DFT results

Within vdW-DF-cx, ScTaO4 (space group I-4m2) is found to have a m_e* of 0.47 mₑ.
Within DFT (PBEsol), Mg6BeSe3Te4 (space group R3m) is found to have a ΔH_f of -0.9 eV/atom.